Simulation summary

compound & system & theory & remark & result \\
\hline
gaseous Si(NH2)4 & name: tetraaminosilane & binary-encounter-Bethe (BEB) theory on G0W0 levels//ωB97X-D3(BJ) & not checked against measurements & electron-impact ionization rate coefficient (Maxwellian electrons, kT = 2 eV) 4.6e-16 m³/s; electron-impact ionization rate coefficient (Maxwellian electrons, kT = 3 eV) 3.4e-15 m³/s; electron-impact ionization rate coefficient (Maxwellian electrons, kT = 5 eV) 2e-14 m³/s; electron-impact ionization rate coefficient (Maxwellian electrons, kT = 10 eV) 1e-13 m³/s \\
gaseous SnH3 & name: tin trihydride & binary-encounter-Bethe (BEB) theory on G0W0 levels//ωB97X-D3(BJ) & not checked against measurements & electron-impact ionization rate coefficient (Maxwellian electrons, kT = 2 eV) 3.8e-16 m³/s; electron-impact ionization rate coefficient (Maxwellian electrons, kT = 3 eV) 2.5e-15 m³/s; electron-impact ionization rate coefficient (Maxwellian electrons, kT = 5 eV) 1.3e-14 m³/s; electron-impact ionization rate coefficient (Maxwellian electrons, kT = 10 eV) 5.5e-14 m³/s \\
gaseous SbOCl3 & name: trichlorooxoantimony & binary-encounter-Bethe (BEB) theory on G0W0 levels//ωB97X-D3(BJ) & not checked against measurements & electron-impact ionization rate coefficient (Maxwellian electrons, kT = 2 eV) 2e-16 m³/s; electron-impact ionization rate coefficient (Maxwellian electrons, kT = 3 eV) 2.2e-15 m³/s; electron-impact ionization rate coefficient (Maxwellian electrons, kT = 5 eV) 1.7e-14 m³/s; electron-impact ionization rate coefficient (Maxwellian electrons, kT = 10 eV) 9.8e-14 m³/s \\
gaseous CoI(CO) & name: carbonyliodocobalt & binary-encounter-Bethe (BEB) theory on G0W0 levels//ωB97X-D3(BJ) & not checked against measurements & electron-impact ionization rate coefficient (Maxwellian electrons, kT = 2 eV) 7e-16 m³/s; electron-impact ionization rate coefficient (Maxwellian electrons, kT = 3 eV) 4.4e-15 m³/s; electron-impact ionization rate coefficient (Maxwellian electrons, kT = 5 eV) 2.3e-14 m³/s; electron-impact ionization rate coefficient (Maxwellian electrons, kT = 10 eV) 9.7e-14 m³/s \\
gaseous Mo(Me-amd)2 & name: bis(N,N'-dimethylacetamidinato)molybdenum & binary-encounter-Bethe (BEB) theory on G0W0 levels//ωB97X-D3(BJ) & not checked against measurements & electron-impact ionization rate coefficient (Maxwellian electrons, kT = 2 eV) 3.4e-15 m³/s; electron-impact ionization rate coefficient (Maxwellian electrons, kT = 3 eV) 1.7e-14 m³/s; electron-impact ionization rate coefficient (Maxwellian electrons, kT = 5 eV) 7.7e-14 m³/s; electron-impact ionization rate coefficient (Maxwellian electrons, kT = 10 eV) 3.2e-13 m³/s \\
gaseous ZrCl3(OAc) & name: (acetato)trichlorozirconium & binary-encounter-Bethe (BEB) theory on G0W0 levels//ωB97X-D3(BJ) & not checked against measurements & electron-impact ionization rate coefficient (Maxwellian electrons, kT = 2 eV) 3.1e-16 m³/s; electron-impact ionization rate coefficient (Maxwellian electrons, kT = 3 eV) 3.2e-15 m³/s; electron-impact ionization rate coefficient (Maxwellian electrons, kT = 5 eV) 2.5e-14 m³/s; electron-impact ionization rate coefficient (Maxwellian electrons, kT = 10 eV) 1.4e-13 m³/s \\
gaseous B(NH2)(NHtBu)2 & name: aminobis(tert-butylamino)borane & binary-encounter-Bethe (BEB) theory on G0W0 levels//ωB97X-D3(BJ) & not checked against measurements & electron-impact ionization rate coefficient (Maxwellian electrons, kT = 2 eV) 8.9e-16 m³/s; electron-impact ionization rate coefficient (Maxwellian electrons, kT = 3 eV) 6.8e-15 m³/s; electron-impact ionization rate coefficient (Maxwellian electrons, kT = 5 eV) 4.4e-14 m³/s; electron-impact ionization rate coefficient (Maxwellian electrons, kT = 10 eV) 2.3e-13 m³/s \\
gaseous NbF5(OH2) & name: aquapentafluoroniobium & binary-encounter-Bethe (BEB) theory on G0W0 levels//ωB97X-D3(BJ) & not checked against measurements & electron-impact ionization rate coefficient (Maxwellian electrons, kT = 2 eV) 3.4e-17 m³/s; electron-impact ionization rate coefficient (Maxwellian electrons, kT = 3 eV) 5.8e-16 m³/s; electron-impact ionization rate coefficient (Maxwellian electrons, kT = 5 eV) 6.6e-15 m³/s; electron-impact ionization rate coefficient (Maxwellian electrons, kT = 10 eV) 5.2e-14 m³/s \\
gaseous Nb(OH)3 & name: trihydroxoniobium & binary-encounter-Bethe (BEB) theory on G0W0 levels//ωB97X-D3(BJ) & not checked against measurements; a ground state's spin is unsure & electron-impact ionization rate coefficient (Maxwellian electrons, kT = 2 eV) 1.8e-15 m³/s; electron-impact ionization rate coefficient (Maxwellian electrons, kT = 3 eV) 7.2e-15 m³/s; electron-impact ionization rate coefficient (Maxwellian electrons, kT = 5 eV) 2.8e-14 m³/s; electron-impact ionization rate coefficient (Maxwellian electrons, kT = 10 eV) 1.1e-13 m³/s \\
gaseous Sc(NHMe)3 & name: tris(methylamido)scandium & binary-encounter-Bethe (BEB) theory on Hartree-Fock orbitals with an ωB97M-V threshold & not checked against measurements & electron-impact ionization rate coefficient (Maxwellian electrons, kT = 2 eV) 7.7e-16 m³/s; electron-impact ionization rate coefficient (Maxwellian electrons, kT = 3 eV) 5.1e-15 m³/s; electron-impact ionization rate coefficient (Maxwellian electrons, kT = 5 eV) 2.9e-14 m³/s; electron-impact ionization rate coefficient (Maxwellian electrons, kT = 10 eV) 1.4e-13 m³/s \\
gaseous Mo(PhEt) & name: (ethylbenzene)molybdenum & binary-encounter-Bethe (BEB) theory on Hartree-Fock orbitals with an ωB97M-V threshold & not checked against measurements & electron-impact ionization rate coefficient (Maxwellian electrons, kT = 2 eV) 4.1e-15 m³/s; electron-impact ionization rate coefficient (Maxwellian electrons, kT = 3 eV) 1.7e-14 m³/s \\
gaseous AgF2 & name: silver difluoride & binary-encounter-Bethe (BEB) theory on G0W0 levels//ωB97X-D3(BJ) & not checked against measurements & electron-impact ionization rate coefficient (Maxwellian electrons, kT = 2 eV) 4.8e-17 m³/s; electron-impact ionization rate coefficient (Maxwellian electrons, kT = 3 eV) 6.2e-16 m³/s; electron-impact ionization rate coefficient (Maxwellian electrons, kT = 5 eV) 5.7e-15 m³/s; electron-impact ionization rate coefficient (Maxwellian electrons, kT = 10 eV) 3.8e-14 m³/s \\
gaseous InMe3(py) & name: trimethyl(pyridine)indium & binary-encounter-Bethe (BEB) theory on G0W0 levels//ωB97X-D3(BJ) & not checked against measurements & electron-impact ionization rate coefficient (Maxwellian electrons, kT = 2 eV) 1e-15 m³/s; electron-impact ionization rate coefficient (Maxwellian electrons, kT = 3 eV) 7.1e-15 m³/s; electron-impact ionization rate coefficient (Maxwellian electrons, kT = 5 eV) 4.2e-14 m³/s; electron-impact ionization rate coefficient (Maxwellian electrons, kT = 10 eV) 2e-13 m³/s \\
gaseous RuCl2(CO)4 & name: tetracarbonyldichlororuthenium & binary-encounter-Bethe (BEB) theory on Hartree-Fock orbitals with an ωB97M-V threshold & not checked against measurements & electron-impact ionization rate coefficient (Maxwellian electrons, kT = 2 eV) 4e-16 m³/s; electron-impact ionization rate coefficient (Maxwellian electrons, kT = 3 eV) 3.4e-15 m³/s \\
gaseous NbPhCl4 & name: tetrachloro(phenyl)niobium & binary-encounter-Bethe (BEB) theory on Hartree-Fock orbitals with an ωB97M-V threshold & not checked against measurements & electron-impact ionization rate coefficient (Maxwellian electrons, kT = 2 eV) 5.8e-16 m³/s; electron-impact ionization rate coefficient (Maxwellian electrons, kT = 3 eV) 4.9e-15 m³/s; electron-impact ionization rate coefficient (Maxwellian electrons, kT = 5 eV) 3.4e-14 m³/s; electron-impact ionization rate coefficient (Maxwellian electrons, kT = 10 eV) 1.8e-13 m³/s \\
gaseous PdH(acac) & name: (acetylacetonato)hydridopalladium & binary-encounter-Bethe (BEB) theory on G0W0 levels//ωB97X-D3(BJ) & not checked against measurements & electron-impact ionization rate coefficient (Maxwellian electrons, kT = 2 eV) 7.2e-16 m³/s; electron-impact ionization rate coefficient (Maxwellian electrons, kT = 3 eV) 5.2e-15 m³/s; electron-impact ionization rate coefficient (Maxwellian electrons, kT = 5 eV) 3.2e-14 m³/s; electron-impact ionization rate coefficient (Maxwellian electrons, kT = 10 eV) 1.6e-13 m³/s \\
gaseous GeCl3(hfac) & name: trichloro(hexafluoroacetylacetonato)germane & binary-encounter-Bethe (BEB) theory on G0W0 levels//ωB97X-D3(BJ) & not checked against measurements & electron-impact ionization rate coefficient (Maxwellian electrons, kT = 2 eV) 2.6e-16 m³/s; electron-impact ionization rate coefficient (Maxwellian electrons, kT = 3 eV) 2.9e-15 m³/s; electron-impact ionization rate coefficient (Maxwellian electrons, kT = 5 eV) 2.4e-14 m³/s; electron-impact ionization rate coefficient (Maxwellian electrons, kT = 10 eV) 1.6e-13 m³/s \\
gaseous SeO2Cl2 & name: dichlorodioxoselenium & binary-encounter-Bethe (BEB) theory on G0W0 levels//ωB97X-D3(BJ) & not checked against measurements & electron-impact ionization rate coefficient (Maxwellian electrons, kT = 2 eV) 1.2e-16 m³/s; electron-impact ionization rate coefficient (Maxwellian electrons, kT = 3 eV) 1.4e-15 m³/s; electron-impact ionization rate coefficient (Maxwellian electrons, kT = 5 eV) 1.2e-14 m³/s; electron-impact ionization rate coefficient (Maxwellian electrons, kT = 10 eV) 7.3e-14 m³/s \\
gaseous Si(NMe2)3(OH) & name: tris(dimethylamino)(hydroxy)silane & binary-encounter-Bethe (BEB) theory on G0W0 levels//ωB97X-D3(BJ) & not checked against measurements & electron-impact ionization rate coefficient (Maxwellian electrons, kT = 2 eV) 9.8e-16 m³/s; electron-impact ionization rate coefficient (Maxwellian electrons, kT = 3 eV) 6.8e-15 m³/s; electron-impact ionization rate coefficient (Maxwellian electrons, kT = 5 eV) 4.2e-14 m³/s; electron-impact ionization rate coefficient (Maxwellian electrons, kT = 10 eV) 2.1e-13 m³/s \\
gaseous AgBr & name: silver monobromide & binary-encounter-Bethe (BEB) theory on G0W0 levels//ωB97X-D3(BJ) & not checked against measurements & electron-impact ionization rate coefficient (Maxwellian electrons, kT = 2 eV) 5.7e-16 m³/s; electron-impact ionization rate coefficient (Maxwellian electrons, kT = 3 eV) 3.8e-15 m³/s; electron-impact ionization rate coefficient (Maxwellian electrons, kT = 5 eV) 2.1e-14 m³/s; electron-impact ionization rate coefficient (Maxwellian electrons, kT = 10 eV) 8.9e-14 m³/s \\